Computed values

formula; system; theory; remark; result
amorphous HfO2 surface with an OH density of 6.7 nm⁻²; "reaction C8H11O2Si* + H* → C6H6 + C2H6O2Si* at a full inhibitor layer of trimethoxy(phenyl)silane (bound by SiPh(OMe)3 + H* → SiC8H11O2* + CH4O; 2.5 per nm²), 1.19 nm² supercell"; r²SCAN+rVV10; "one patch of a glass that a learned potential made; other bonds change too"; "Bader charge of the reacting O atom at the transition state -1.38 e; Bader charge of the reacting H atom at the transition state 0.42 e; Bader charge of the reacting Si atom at the transition state 3.25 e; Bader charge of the reacting C atom at the transition state -0.61 e"
pristine TiN(100); "reaction Ru(tmm)(CO)3 → Ru(tmm)(CO)2* + CO* (Ru(tmm)(CO)3 = tricarbonyl(trimethylenemethane)ruthenium) at a full inhibitor layer of pentanenitrile (bound by BuCN → C5H8N* + ½ H2; 2.8 per nm²), 1.78 nm² supercell"; optB88-vdW//r²SCAN+rVV10; "not checked against measurements; from a constrained structure, not a true saddle"; "transition-state energy (relative to the separated reactants) 0.42 eV; shift of the transition-state energy by the inhibitor (inhibited less uninhibited surface, each at its best site) 0.99 eV"
α-cristobalite SiO2(101) surface with 4.9 Cl atoms per nm²; MoCl5 adsorbed, lateral cell area 1.63 nm², under 10 Pa of gas; transition-state theory on rev-vdW-DF2//r²SCAN+rVV10; not checked against measurements; log10 of the equilibrium fractional coverage by the intact molecule, ignoring reactions (250 °C) -10.9
bare Cu(111); "reaction Hf(MeCp)2Me2 → C14H19Hf* + H* (by C-H scission; Hf(MeCp)2Me2 = dimethylbis(methylcyclopentadienyl)hafnium), 1.48 nm² cell"; r²SCAN+rVV10; -; "C-H distance at the transition state (a bond that the reaction breaks) 1.65 Å; lower bound on the transition state's imaginary frequency 1175 cm-1; zero-point correction to the transition-state energy (relative to the separated reactants) -0.23 eV"
bare Ru(0001); "reaction C8H17S* + H2 → OctSH + H* at a full inhibitor layer of 1-octanethiol (bound by OctSH → C8H17S* + ½ H2; 5.7 per nm²), 1.57 nm² cell"; r²SCAN+rVV10; this method missed its lab check on layers' densities and losses; "reaction energy (from the separated reactants to the adsorbed products) 0.52 eV; reaction energy (from the separated reactants to the separated products) 2.80 eV; desorption energy of the gaseous product 2.27 eV"
clean tungsten (110) surface; "tricarbonyl(trimethylenemethane)ruthenium adsorbed on a full inhibitor layer of aniline (bound by aniline → C6H6N* + ½ H2; 2.7 per nm²), less one molecule per cell,, lateral cell area 1.48 nm², under 10 Pa of gas"; transition-state theory on optB88-vdW//r²SCAN+rVV10; "not checked against measurements; with estimated vibrations"; log10 of the equilibrium fractional coverage by the intact molecule, ignoring reactions (250 °C) 0.0